Computed values

HSE06 on r²SCAN+rVV10 geometries predicts that layered h-AlN (constrained flat) with 16.7% La on the cation sublattice and the dopants successively filling adjacent c-planes (unstrained Al40La8N48 supercell) (remark: this method missed its lab check) has a theoretical band gap (counting any defect levels) of 1.65 eV.

r²SCAN+rVV10 predicts that Ce-doped polar orthorhombic Hf0.5Zr0.5O2 (Pca2₁) with Ce on 6.25% of cation sites ((111) film, ε_xx = ε_yy = -2%, single SQS cell (Hf15Zr15Ce2O64)) (remark: not checked against measurements) has a theoretical band gap (counting any defect levels) of 2.46 eV.

DFT (LDA) predicts that antipolar Pbca-HfO2 with 6.25% of the host cations replaced by dysprosium and 1.56% of the oxygen sites left vacant to compensate (no applied stress, one SQS realization with cell contents Hf30Dy2O63) (remark: not checked against measurements; 4f levels left out) has a theoretical band gap (counting any defect levels) of 3.87 eV.

DD-PBE0 on r²SCAN+rVV10 geometries gives rutile TiO2 with 2 Al_Ti and 1 V_O per 16-f.u. cell (coherent epitaxial (101) film on MoO2, most stable of the arrangements tested, P1 structure) (remark: not checked against measurements; the rutile cell can't hold a distortion that may lower it; for one orientation of the dopants) a theoretical band gap of 3.64 eV.

HSE06 on r²SCAN+rVV10 geometries gives Al-doped, O-deficient Pca2_1 HfO2 with Al on 6.25% of cation sites and O vacancies on 1.56% (charge-compensating) plus 1.56% (uncompensated) of the O sites (zero external stress, single Hf30Al2O62 SQS cell, concerted ferroelectric switching by O migration across the cation layers via Pbcm) a theoretical band gap (at the transition state) of 2.12 eV.

r²SCAN+rVV10 predicts that w-CdS with a 180° domain wall on (11-20) (armchair inversion domain boundary, -3% biaxial strain perpendicular to the c axis) (remark: not checked against measurements; small changes of the gap are unreliable) has a theoretical band gap (of a single domain, on the supercell's k-mesh) of 1.51 eV, a theoretical band gap (with the walls, on the supercell's k-mesh) of 1.56 eV, a valence band edge relative to a single domain's of 0.02 eV and a conduction band edge relative to a single domain's of 0.06 eV.

DFT (PBEsol) gives tetragonal (P42/nmc) Hf0.5Zr0.5O2 with Al on 12.5% of the cation sites, Ce on 6.25% of the cation sites and compensating vacancies on 3.12% of the O sites (stress-free, one quasi-random Hf13Zr13Al4Ce2O62 cell) (remark: not checked against measurements; the tetragonal cell is distorted, and is tetragonal only on average) a theoretical band gap (counting any defect levels) of 2.09 eV.

DFT (LDA) gives perovskite CaTiO3 with 1 Ge for Ti in 8 formula units (stress-free, space group P-1) (remark: not checked against measurements) a theoretical band gap of 2.49 eV.

r²SCAN+rVV10 gives (La, Nb)-codoped t-Hf0.5Zr0.5O2 (P42/nmc) with dopants on 12.5% and 12.5% of cation sites, respectively (no applied stress, one SQS realization with cell contents Hf12Zr12La4Nb4O64) (remark: not checked against measurements) a theoretical band gap (counting any defect levels) of 3.66 eV.

DFT (r2SCAN) gives monoclinic (P21/c) ZrO2 with Dy on 6.25% of the cation sites and compensating vacancies on 1.56% of the O sites (stress-free, one quasi-random Zr30Dy2O63 cell) (remark: not checked against measurements; 4f levels left out) a theoretical band gap (counting any defect levels) of 4.09 eV.

r²SCAN+rVV10 predicts that polar orthorhombic (Pca21) Hf0.5Zr0.5O2 with Cd on 3.12% of the cation sites and compensating vacancies on 1.56% of the O sites (stress-free, one quasi-random Zr16Hf15CdO63 cell) (remark: not checked against measurements) has a theoretical band gap (counting any defect levels) of 3.59 eV.

DFT (r2SCAN) gives Gd-substituted Al0.67Sc0.33N in the layered hexagonal phase, kept flat, with Gd at 16.7% cation-site occupancy (no applied stress, one SQS realization with cell contents Al24Sc16Gd8N48) (remark: the same calculation in HSE06 missed its lab check; 4f levels left out) a theoretical band gap (counting any defect levels) of 1.27 eV.